Relaxed structures from a DFT study of one Zr atom on free-standing monolayer 1T-SnS2 with two S vacancies, one in each face and as close as they can be

They can include metastable forms and reference structures, such as a clean host or a free molecule. Learned potentials proposed many of the starting structures, and made any amorphous part.

A slab (S30Sn16Zr), relaxed in r2SCAN+rVV10:
47
Lattice="14.6204 0 0 -7.3102 12.6617 0 0 0 17" pbc="T T F"
Sn 12.001 0.6 6.038
S 14.348 0.183 6.756
S -4.388 12.012 7.545
S 4.632 2.761 7.633
S 12.02 2.586 7.716
S 8.285 2.709 7.745
S -0.81 12.202 7.749
S 2.778 5.933 7.828
S 6.474 5.923 7.832
S 10.047 5.956 7.806
S -2.664 8.977 7.801
S -0.648 5.947 7.86
S 0.999 9.05 7.912
S 8.211 9.126 7.91
S 3.023 12.128 7.897
S 4.637 9.126 7.956
Zr -0.674 1.373 8.871
Sn 2.676 1.631 8.851
Sn 6.393 1.671 9.145
Sn -2.734 11.168 9.147
Sn 10.092 1.671 9.241
Sn 4.636 4.813 9.245
Sn 8.304 4.814 9.254
Sn -2.65 4.864 9.266
Sn -4.536 8.018 9.304
Sn -0.899 8.016 9.33
Sn -6.325 11.275 9.292
Sn 2.802 7.989 9.375
Sn 6.486 7.961 9.4
Sn 0.879 11.153 9.353
Sn 1.076 5.035 9.487
Sn 4.548 10.929 9.702
S -0.496 3.363 10.345
S 12.298 0.528 10.54
S 4.434 0.683 10.507
S 8.278 0.643 10.697
S 6.472 3.722 10.668
S 10.073 3.667 10.744
S 2.848 3.813 10.687
S -4.508 10.139 10.722
S 4.606 6.908 10.783
S 8.321 6.871 10.795
S -2.701 6.967 10.788
S -0.971 10.163 10.751
S 0.941 7.034 10.906
S 6.422 9.95 10.949
S 2.671 10.042 10.962

A slab (S30Sn16Zr, net moment 2 μB), relaxed in r2SCAN+rVV10:
47
Lattice="14.6204 0 0 -7.3102 12.6617 0 0 0 17" pbc="T T F"
S 0.972 2.832 6.704
S -4.376 12.095 6.704
S 11.749 2.688 6.909
S -0.919 5.838 6.919
S 2.805 5.851 6.941
S 8.199 8.839 6.906
S -2.717 8.954 6.918
S 0.97 9.007 6.914
S -0.844 12.174 6.943
S 10.044 5.803 6.977
S 4.656 8.924 6.952
S 2.741 12.242 6.955
S 4.449 2.574 7.146
S 8.208 2.648 7.059
S 6.393 5.791 7.057
Sn -0.827 1.779 7.986
Sn -6.188 11.062 7.985
Sn 4.509 11.049 8.244
Sn 0.96 4.785 8.334
Sn -2.691 11.108 8.334
Sn -2.73 4.797 8.413
Sn -4.525 7.905 8.411
Sn -0.883 7.936 8.365
Sn 2.747 7.91 8.412
Sn 0.91 11.093 8.414
Sn 6.362 1.589 8.512
Sn 10.048 1.613 8.547
Sn 4.552 4.723 8.511
Sn 8.216 4.748 8.499
Sn 6.417 7.902 8.543
Sn 2.574 1.491 8.655
S -0.859 3.641 9.744
S -4.59 10.103 9.743
S 0.906 6.876 9.842
S -0.907 10.015 9.842
S 2.787 10.055 9.811
S 8.227 0.519 9.932
S 10.095 3.747 9.937
S -2.711 6.881 9.883
S 4.559 6.873 9.929
S 8.288 6.877 9.935
Zr 6.524 12.211 9.85
S 4.655 0.414 9.951
S 6.401 3.701 9.984
S 2.682 3.832 9.95
S 11.744 0.63 10.296
S 6.411 9.861 10.294

A slab (S30Sn16Zr, net moment 2 μB), relaxed in r2SCAN+rVV10:
47
Lattice="14.6204 0 0 -7.3102 12.6617 0 0 0 17" pbc="T T F"
Sn 5.232 11.463 6.446
S 0.969 2.693 6.991
S 4.797 2.77 6.96
S -4.505 12.154 7.004
S -0.936 5.813 7.178
S 2.768 5.902 7.181
S -2.747 8.949 7.182
S -0.82 12.11 7.182
S 8.349 2.638 7.255
S 10.082 5.824 7.261
S 6.46 5.915 7.256
S 0.95 8.989 7.274
S 11.931 2.555 7.351
S 8.179 9.068 7.366
S 4.627 9.187 7.557
S 2.96 12.072 7.556
Sn 2.93 1.694 8.132
Sn 6.454 1.597 8.599
Sn 0.917 4.706 8.559
Sn 4.609 4.793 8.598
Sn -2.778 11.105 8.565
Sn -2.702 4.739 8.719
Sn 8.262 4.77 8.702
Sn -0.934 7.903 8.674
Sn -4.556 7.952 8.725
Sn 2.674 7.871 8.798
Sn 0.841 11.043 8.796
Sn -0.815 1.49 8.877
Sn 10.106 1.628 8.862
Sn 6.464 7.938 8.865
Sn -6.421 11.215 8.909
Zr 4.525 11.051 9.58
S 4.469 0.616 9.921
S 2.765 3.565 9.918
S 6.393 3.692 10.087
S 0.867 6.762 10.137
S -1.019 10.033 10.139
S 8.159 0.537 10.175
S -0.834 3.773 10.166
S 10.06 3.763 10.228
S 4.543 6.798 10.176
S 8.289 6.829 10.231
S -2.731 6.862 10.153
S -4.451 10.049 10.181
S 2.508 9.891 10.41
S 11.764 0.615 10.543
S 6.406 9.872 10.554

A slab (S30Sn16Zr, net moment 2 μB), relaxed in r2SCAN+rVV10:
47
Lattice="14.6204 0 0 -7.3102 12.6617 0 0 0 17" pbc="T T F"
Sn 5.035 12.349 6.464
S 4.796 2.756 7.029
S 2.733 5.8 7.205
S -0.764 5.867 7.181
S 9.929 6.036 7.246
S -4.47 12.125 7.192
S -0.841 12.187 7.247
S 2.602 12.381 7.206
S 8.348 2.742 7.296
S 6.46 5.947 7.29
S -2.742 9.012 7.267
S 0.93 9.015 7.272
S 4.586 8.969 7.348
S 0.842 2.324 7.358
S 12.106 2.301 7.405
S 8.14 9.294 7.477
Sn 3.03 1.66 8.302
Sn 6.504 1.657 8.661
Sn 0.919 4.733 8.665
Sn 4.61 4.832 8.659
Sn -2.784 4.851 8.652
Sn -0.905 7.923 8.709
Sn 2.744 7.913 8.71
Sn -2.698 11.128 8.686
Sn 8.251 4.84 8.752
Sn -4.594 8.049 8.782
Sn 0.915 11.084 8.772
Sn 10.064 1.639 8.916
Sn 6.398 7.973 8.857
Zr 13.729 1.518 9.097
Sn 4.736 11.061 9.116
Sn -6.413 11.304 9.061
S 2.749 3.578 10.003
S 4.554 0.646 10.061
S 6.38 3.732 10.143
S 8.185 0.554 10.237
S -0.796 3.632 10.224
S 4.518 6.848 10.222
S 0.934 6.863 10.162
S -2.747 6.957 10.18
S -0.917 10.044 10.192
S 2.75 10.05 10.23
S 9.975 3.721 10.278
S 8.251 6.924 10.264
S -4.497 10.156 10.278
S 11.899 0.567 10.536
S 6.392 9.894 10.529

A slab (S30Sn16Zr, net moment 2 μB), relaxed in r2SCAN+rVV10:
47
Lattice="14.6204 0 0 -7.3102 12.6617 0 0 0 17" pbc="T T F"
Sn 4.944 11.373 6.494
S 4.799 2.769 6.891
S 2.626 12.314 7.046
S 8.346 2.747 7.143
S 2.712 5.826 7.072
S -0.813 5.874 7.115
S 4.568 8.821 7.066
S -4.499 12.154 7.097
S -0.875 12.214 7.108
S 0.872 2.399 7.202
S 6.485 5.96 7.154
S 9.973 6.037 7.166
S -2.763 9.039 7.166
S 0.908 9.017 7.151
S 12.075 2.436 7.297
S 8.126 9.312 7.362
Sn 3.039 1.696 8.19
Sn 6.511 1.673 8.524
Sn 4.614 4.847 8.506
Sn 0.924 4.771 8.555
Sn -2.772 4.868 8.64
Sn 8.26 4.852 8.623
Sn 2.713 7.935 8.582
Sn -0.927 7.958 8.626
Sn 0.929 11.127 8.598
Sn -2.701 11.157 8.579
Sn 10.087 1.665 8.716
Sn 6.402 7.989 8.732
Sn -4.591 8.066 8.692
Zr -0.889 1.649 8.863
Sn -6.417 11.335 8.928
Sn 4.746 11.142 9.352
S 4.571 0.677 9.943
S 2.753 3.605 9.886
S 6.389 3.749 10.003
S 8.221 0.585 10.078
S -0.777 3.676 10.138
S 0.932 6.887 10.057
S 4.504 6.871 10.065
S 8.241 6.935 10.145
S -2.76 7.037 10.132
S -0.904 10.096 10.066
S 9.958 3.728 10.158
S 2.7 10.009 10.153
S -4.517 10.193 10.166
S 11.958 0.673 10.45
S 6.442 9.836 10.506

A slab (S30Sn16Zr, net moment 2 μB), relaxed in r2SCAN+rVV10:
47
Lattice="14.6204 0 0 -7.3102 12.6617 0 0 0 17" pbc="T T F"
Sn 5.01 11.29 6.116
S 4.912 2.776 6.544
S 4.661 8.785 6.613
S 2.642 12.272 6.646
S 0.611 2.783 6.653
S 2.8 5.87 6.655
S 8.317 2.697 6.826
S 6.539 5.891 6.795
S 0.934 9.021 6.834
S 11.946 2.634 6.919
S -0.919 5.909 6.855
S 10.129 5.922 6.899
S -0.938 12.092 6.931
S 8.264 9.149 7.061
S -2.743 9.2 7.065
Sn 2.787 1.498 7.611
Sn 1.027 4.809 8.116
Sn 4.66 4.752 8.087
Sn 6.433 1.631 8.22
Sn 2.838 7.96 8.18
Sn 10.082 1.652 8.31
Sn 8.276 4.798 8.299
Sn 6.539 7.96 8.309
Sn 1.057 11.129 8.257
Sn -2.728 4.86 8.361
Sn -0.838 7.944 8.387
Sn -4.612 8.048 8.412
Zr -0.854 1.925 8.518
S -6.68 12.653 8.663
Sn -2.481 11.045 8.756
Sn 4.986 11.229 8.956
S 2.791 3.51 9.361
S 4.61 6.829 9.617
S 4.568 0.607 9.695
S 8.267 0.565 9.721
S 6.403 3.716 9.695
S 1.086 6.856 9.687
S 2.864 10.057 9.71
S 10.096 3.77 9.797
S 8.264 6.842 9.848
S -2.686 6.929 9.833
S -0.762 3.918 9.891
S -0.605 10 9.942
S 11.906 0.777 9.977
S -4.316 9.97 10.129
S 6.37 9.753 10.338
Sn -6.319 11.452 10.884

A slab (S30Sn16Zr, net moment 2 μB), relaxed in r2SCAN+rVV10:
47
Lattice="14.6204 0 0 -7.3102 12.6617 0 0 0 17" pbc="T T F"
S 0.808 2.767 5.369
S 4.85 2.528 5.627
Sn 13.807 0.895 5.744
S 6.467 5.518 5.673
S 2.724 5.688 5.729
S 4.546 8.854 5.844
S -1.018 5.753 5.944
S 10.06 5.739 5.999
S 0.87 8.915 6.001
S 8.373 2.421 6.054
S -2.775 9.04 6.148
S 8.156 9.031 6.061
S 11.881 2.486 6.244
S -0.947 11.893 6.166
S 2.895 12.028 6.267
Sn 2.764 1.285 6.562
Sn 6.415 7.615 6.938
Sn 4.549 4.542 7.127
Sn 0.902 4.594 7.159
Sn 2.764 7.769 7.285
Sn 6.416 1.447 7.376
Sn 8.227 4.616 7.371
Sn 11.828 4.721 7.518
Sn -0.905 7.779 7.489
Sn 9.912 7.949 7.465
Sn 0.999 10.94 7.594
Sn 10.066 1.449 7.74
Sn 4.722 10.881 7.734
Sn -2.593 10.836 7.93
S 0.375 0.236 8.187
S 2.674 3.248 8.352
S 4.635 6.659 8.604
S 1.022 6.621 8.749
S 6.308 3.587 8.75
S 8.052 6.77 8.774
S 4.492 0.453 8.861
S -2.804 6.813 8.924
S 8.111 0.414 9.024
S 9.985 3.685 8.99
S -0.851 3.933 9.015
S 2.769 9.727 8.971
S -0.724 9.78 9.138
S -4.546 9.915 9.09
S 11.479 0.433 9.598
Zr 13.623 1.559 9.669
Sn -5.348 12.487 10.228
S 0.202 1.089 11.631

A slab (S30Sn16Zr, net moment 2 μB), relaxed in r2SCAN+rVV10:
47
Lattice="14.6204 0 0 -7.3102 12.6617 0 0 0 17" pbc="T T F"
S 0.824 2.749 5.133
S 2.816 5.728 5.525
S 4.77 2.428 5.583
S 6.445 5.511 5.592
S 11.551 2.679 5.668
S -1.02 5.797 5.666
S 4.567 8.826 5.729
S 9.915 5.887 5.837
S 8.24 2.409 5.918
S 0.883 8.905 5.877
S -2.833 9.044 6.117
S -0.946 11.854 6.124
S 2.921 12.02 6.114
S 8.107 9.126 6.206
Sn 13.651 1.388 6.278
Sn 2.698 1.237 6.593
Sn 0.968 4.617 6.787
Sn 6.394 7.596 6.901
Sn 4.543 4.501 7.023
Sn 11.734 4.742 7.091
Sn 2.774 7.766 7.156
Sn 6.374 1.39 7.342
Sn 8.189 4.595 7.267
Sn -0.907 7.75 7.329
Sn 10.039 1.482 7.476
Sn 9.889 7.951 7.504
Sn 1.025 10.931 7.486
Sn 4.79 10.904 7.578
Sn -2.582 10.763 7.961
S 2.622 3.311 8.227
S -0.865 3.337 8.256
S 0.975 6.49 8.533
S 4.605 6.631 8.511
S 6.283 3.557 8.673
S -2.7 6.6 8.744
S 8.038 6.684 8.74
S -6.638 12.459 8.734
S 4.474 0.394 8.814
S 10.042 3.667 8.756
S 2.805 9.713 8.832
S 8.192 0.415 8.905
S -0.644 9.707 9.044
S -4.36 9.702 9.244
S 11.603 0.498 9.327
Zr -0.788 1.375 9.742
Sn -5.316 12.565 10.854
S 0.29 1.472 11.867

A slab (S30Sn16Zr), relaxed in r2SCAN+rVV10:
47
Lattice="14.6204 0 0 -7.3102 12.6617 0 0 0 17" pbc="T T F"
S 0.892 2.848 5.628
S 4.542 8.704 5.803
S 2.768 5.768 5.93
S 4.826 2.624 5.961
S 11.736 2.699 6.015
S 2.643 12.152 5.961
S 6.537 5.763 6.062
S -1.036 5.931 6.083
S 0.754 8.95 6.102
S 8.309 2.588 6.232
S 10.008 6.04 6.382
S -1.036 11.989 6.369
S -3.046 9.251 6.656
Sn -0.837 1.579 7.029
Sn 4.496 10.918 7.021
Sn 2.765 1.418 7.062
Sn 0.917 4.675 7.322
S 7.83 9.709 7.272
Sn 4.584 4.652 7.433
Sn 2.695 7.828 7.381
Sn 6.351 7.782 7.449
Sn 6.445 1.529 7.648
Sn -2.739 4.749 7.598
Sn 0.96 11.046 7.58
Sn 10.168 1.516 7.672
Sn 8.287 4.698 7.691
Sn -0.92 7.854 7.721
Sn 9.979 8.021 8.201
Sn -2.526 10.986 8.388
S 2.737 3.49 8.699
S -0.824 3.507 8.759
S 2.913 9.935 8.786
S 1.002 6.699 8.934
S 4.565 6.848 8.9
Zr 6.638 11.64 8.875
S 6.364 3.692 9.044
S 8.318 0.462 9.08
S 10.126 3.651 9.121
S 11.866 0.424 9.213
S 4.654 0.58 9.223
S -2.64 6.729 9.241
S 8.067 6.796 9.225
S -0.556 9.864 9.328
S 1.135 0.382 9.55
S -4.122 9.797 9.949
S 6.596 10.189 10.745
Sn -5.844 11.315 11.372

A slab (S30Sn16Zr, net moment 2 μB), relaxed in r2SCAN+rVV10:
47
Lattice="14.6204 0 0 -7.3102 12.6617 0 0 0 17" pbc="T T F"
S 6.294 5.506 6.085
S 8.255 2.493 6.247
S 9.96 5.723 6.207
S -2.882 8.718 6.156
S 4.438 8.824 6.205
S -0.748 12.085 6.186
S 4.46 2.437 6.33
S 0.937 2.644 6.335
S 11.752 2.572 6.273
S -0.987 5.733 6.286
S 2.677 5.694 6.293
S 0.849 8.895 6.262
S 7.936 9.125 6.446
S -5.15 12.201 6.353
S 2.922 11.994 6.456
Sn 6.214 7.596 7.354
Sn -2.797 10.995 7.494
Sn 6.428 1.482 7.639
Sn 9.948 7.797 7.646
Sn 13.55 1.424 7.671
Sn 4.466 4.598 7.726
Sn 8.177 4.623 7.666
Sn 11.813 4.665 7.733
Sn -0.995 7.85 7.717
Sn 2.681 7.829 7.702
Sn 0.822 4.687 7.787
Sn 0.926 10.976 7.765
Sn 10.019 1.486 7.86
Sn 2.59 1.56 7.859
Zr 7.932 11.264 7.908
Sn 4.644 11.048 8.099
S 8.04 6.833 9.029
S 6.344 3.596 9.136
S 4.592 6.782 9.122
S -0.945 9.937 9.146
S 8.104 0.443 9.226
S -1.013 3.53 9.174
S 9.957 3.686 9.211
S -2.859 6.803 9.171
S 0.826 6.808 9.201
S -4.925 9.992 9.173
S 4.407 0.59 9.317
S 2.678 3.677 9.289
S 2.704 9.875 9.28
S 11.647 0.582 9.476
S 0.962 0.37 9.719
Sn -4.372 11.872 10.915

A slab (S30Sn16Zr, net moment 2 μB), relaxed in r2SCAN+rVV10:
47
Lattice="14.6204 0 0 -7.3102 12.6617 0 0 0 17" pbc="T T F"
S 4.642 2.605 6.037
S 0.89 2.698 6.051
S 6.37 5.614 6.092
S 8.284 2.485 6.249
S 2.705 5.74 6.217
S 10.013 5.681 6.212
S -1.01 5.777 6.204
S 11.82 2.51 6.277
S 4.462 8.833 6.311
S 0.839 8.926 6.332
S -2.762 8.981 6.256
S -0.966 12.005 6.303
S 2.878 11.964 6.494
S -4.985 12.119 6.459
S 7.806 9.286 6.655
Sn 2.764 1.719 7.297
Sn 6.235 7.612 7.511
Sn 6.433 1.495 7.647
Sn 0.825 4.686 7.6
Sn 4.51 4.659 7.624
Sn 13.637 1.371 7.707
Sn 8.211 4.632 7.67
Sn 11.848 4.63 7.696
Sn -0.993 7.834 7.744
Sn 9.961 7.784 7.734
Sn 2.675 7.835 7.755
Sn -2.781 10.977 7.758
Sn 10.047 1.48 7.853
Sn 0.919 10.977 7.856
Sn 4.637 11.015 8.149
Zr 7.986 11.275 8.129
S 2.675 3.521 9.043
S 4.29 0.52 9.103
S -0.899 3.521 9.09
S 6.313 3.598 9.088
S 7.958 6.702 9.139
S 9.975 3.671 9.199
S -2.735 6.692 9.193
S 0.836 6.725 9.167
S 4.534 6.716 9.171
S 8.122 0.446 9.251
S -0.974 9.938 9.255
S -4.709 10.062 9.285
S 2.68 9.886 9.368
S 11.7 0.636 9.455
S -7.033 12.47 10.242
Sn -4.688 12.049 10.963

A slab (S30Sn16Zr, net moment 2 μB), relaxed in r2SCAN+rVV10:
47
Lattice="14.6204 0 0 -7.3102 12.6617 0 0 0 17" pbc="T T F"
S 0.912 2.815 6.707
S -4.417 12.049 6.705
S 4.645 8.846 7.049
S 0.925 8.977 7.015
S 2.671 12.264 7.048
S -0.962 5.802 7.064
S 2.767 5.806 7.07
S 10.038 5.798 7.119
S -2.769 8.931 7.064
S -0.901 12.159 7.069
Zr 0.802 0.465 7.15
S 4.54 2.624 7.189
S 8.233 2.663 7.159
S 6.421 5.802 7.159
S 11.919 2.575 7.258
S 8.187 9.037 7.258
Sn 4.754 11.187 8.346
Sn 0.909 4.777 8.455
Sn -0.89 7.93 8.501
Sn 2.774 7.956 8.488
Sn -2.721 11.065 8.455
Sn 0.965 11.09 8.488
Sn 6.417 1.585 8.587
Sn 8.21 4.742 8.637
Sn 4.58 4.768 8.587
Sn 11.852 4.773 8.59
Sn 10.057 7.881 8.589
Sn 10.018 1.57 8.665
Sn 6.367 7.893 8.665
Sn 2.818 1.629 8.755
Sn 13.515 1.616 9.016
Sn 8.154 10.9 9.015
S 0.934 6.887 9.942
S -0.881 10.031 9.941
S 2.876 10.104 9.854
S 4.585 0.438 10.046
S 2.669 3.755 10.045
S -2.716 6.875 10.024
S 8.172 0.505 10.058
S 6.356 3.672 10.086
S 10.044 3.724 10.083
S -0.872 3.84 10.094
S 4.521 6.827 10.058
S 8.245 6.84 10.083
S -4.422 9.99 10.093
S 11.702 0.583 10.295
S 6.353 9.846 10.295

A slab (S30Sn16Zr, net moment 2 μB), relaxed in r2SCAN+rVV10:
47
Lattice="14.6204 0 0 -7.3102 12.6617 0 0 0 17" pbc="T T F"
S -3.803 11.816 5.98
S 8.32 8.599 6.506
Sn 6.206 12.495 6.701
S 4.826 2.723 6.784
S -2.464 8.73 6.899
S 6.397 5.696 6.955
Sn -5.9 11.014 6.984
S -0.539 12.169 6.987
S 10.079 5.674 7.26
S 2.606 5.853 7.262
S 8.37 2.641 7.351
S 1.069 8.969 7.353
S 0.153 1.94 7.498
S -0.823 5.642 7.481
S 4.666 9.341 7.54
Sn 2.889 1.415 7.808
S 2.919 12.215 7.758
S 11.811 2.453 7.993
Sn -2.554 11.029 8.026
Sn 6.41 7.795 8.183
Sn -4.513 7.948 8.287
Sn 6.394 1.61 8.466
Sn 4.489 4.692 8.463
Sn 8.163 4.812 8.682
Sn -0.876 7.887 8.703
Sn 2.817 7.927 8.802
Sn 0.881 11.112 8.814
Sn 0.904 4.855 9.047
Sn 11.78 4.856 9.192
S -4.759 10.321 9.175
Sn 9.825 1.786 9.336
S 6.609 11.69 9.268
S 4.502 0.412 9.586
Zr 13.506 1.625 9.565
Sn 4.236 11.34 9.598
S 2.683 3.385 9.799
S 8.125 7.22 9.846
S 6.244 3.72 9.988
S 4.685 6.831 9.989
S -1.102 10.075 9.977
S -2.909 7.33 10.157
S 7.884 0.576 10.312
S 0.945 6.955 10.345
S 9.605 3.959 10.588
S 2.649 9.836 10.597
S -0.719 3.717 10.715
S 11.512 0.73 11.02

A slab (S30Sn16Zr, net moment 2 μB), relaxed in r2SCAN+rVV10:
47
Lattice="14.6204 0 0 -7.3102 12.6617 0 0 0 17" pbc="T T F"
S 1.042 2.791 6.517
S 11.799 2.738 6.906
S 4.735 2.772 6.851
S 8.253 2.672 7.005
S -0.951 5.862 6.982
S 6.523 5.995 7.015
S 9.976 5.996 7.016
S -4.652 12.095 7.026
S -0.877 12.122 7.005
S 2.72 12.194 7.05
S 2.726 5.72 7.117
S 0.934 8.934 7.065
S -2.806 9.009 7.083
S 4.575 8.788 7.172
Sn 13.775 1.134 7.265
S 8.101 9.349 7.453
Sn 2.851 1.633 7.916
Sn 4.768 4.882 8.289
Sn 0.786 4.618 8.37
Sn 11.776 4.828 8.385
Sn 6.481 1.559 8.456
Sn 10.1 1.608 8.452
Sn 8.253 4.777 8.483
Sn -0.919 7.933 8.516
Sn -2.742 11.133 8.489
Sn 0.954 11.08 8.5
Sn 2.707 7.878 8.611
Sn -4.612 8.029 8.618
Sn 4.627 11.018 8.616
Sn 6.384 7.973 8.778
Sn 8.133 11.175 9.293
S 4.552 0.626 9.79
S 2.007 2.819 9.887
S 6.312 3.692 9.885
S 10.026 3.69 9.936
S 0.892 6.752 9.948
S 8.278 0.562 9.956
S -1.071 3.877 9.986
S 4.505 6.663 10.044
S -2.767 6.881 9.953
S -0.888 10.043 9.953
S 2.712 9.993 10.024
S 12.004 0.7 10.12
S 8.246 6.805 10.057
Zr -0.391 1.565 10.168
S -4.412 10.047 10.193
S 6.325 9.767 10.483
